Simulation summary

HSE06 gives a (110) slab of tetragonal Y2ZnIn (P4/mmm) (10.1 Å thick) a work function of 3.7 eV.

HSE12s gives the (100) surface of PdAu2Sn6 (C2/m) (5.0 Å film) a work function of 4.5 eV.

HSE06 predicts that a (10-10)-oriented film of LiYCu2P2 (~14 Å thick) has a work function of 4.7 eV.

r2SCAN gives a (010) slab of monoclinic Sc2VC2 (C2/c) (19.3 Å thick) a work function of 3.0 eV.

LDA gives the (110) surface of Al4Si (I4/m) (13.2 Å film) a work function of 4.3 eV.

vdW-DF2 gives a (110)-oriented film of Hf3SiN (roughly 10 angstroms thick, using the ordered phase's crystallographic axes, outermost hafnium atoms replaced by zirconium) a work function of 3.9 eV.

PBEsol gives the (101) surface of Nb2Co (I4/mcm) (3.8 Å film) a work function of 4.1 eV.

HSE03 gives a (10-10) slab of hexagonal MgCu3Zn2 (P63/mmc) (3.6 Å thick) (remark: doubtful) a work function of 4.0 eV.

PBEsol predicts that a (110) slab of cubic cesium hexachlororuthenate (Cs2RuCl6) (Fm-3m) (14.3 Å thick) has a work function of 5.7 eV.

LDA predicts that the (11-20) surface of Ba2N (R-3m) (7.9 Å film) has a work function of 2.2 eV.

MVS gives a 2D form of titanium(I) fluoride (TiF) a work function of 3.9 eV.

PBEsol gives a (10-10) slab of hexagonal manganese monogermanide (MnGe) (P6/mmm) (15.9 Å thick) a work function of 4.5 eV.

LDA predicts that the (110) surface of HfRhPdSn (F-43m) (6.9 Å film) has a work function of 4.2 eV.

r2SCAN gives a (010) slab of monoclinic PdNi2Ge2 (Pm) (9.2 Å thick) a work function of 4.8 eV.

PBEsol gives a (110) slab of tetragonal CoPt2Pd (P4/mmm) (5.7 Å thick) a work function of 5.3 eV.

HSE06 gives a (001) slab of monoclinic Fe3Pt4Ni2 (C2/m) (7.6 Å thick) a work function of 4.1 eV.

PBEsol gives a (110) slab of cubic ErPd2In (Fm-3m) (4.7 Å thick) a work function of 3.2 eV.

r2SCAN predicts that a (110)-oriented film of PdSn (~10 Å thick) has a work function of 4.5 eV.

r²SCAN+D3(BJ)-ATM predicts that a (001) slab of monoclinic Sc5S2 (C2/c) (6.2 Å thick) has a work function of 3.3 eV.

PBEsol predicts that a (001) slab of monoclinic AuO (C2/c) (10.2 Å thick) has a work function of 5.9 eV.

r2SCAN gives a (100) slab of orthorhombic Mg5Sb (Cmmm) (4.4 Å thick) a work function of 3.9 eV.

HSE06 predicts that a (11-20) slab of trigonal Au3Ag3In2 (P3m1) (4.4 Å thick) has a work function of 4.4 eV.

r2SCAN predicts that a (311) slab of elemental silver (Ag) (15.9 Å thick) (remark: doubtful) has a work function of 4.2 eV. When Ag (fcc, Fm-3m) is measured, the work function is 4.3 eV.

EV93 gives a (110) slab of tetragonal Ti4TaAl5 (P4/mmm) (7.9 Å thick) a work function of 3.7 eV.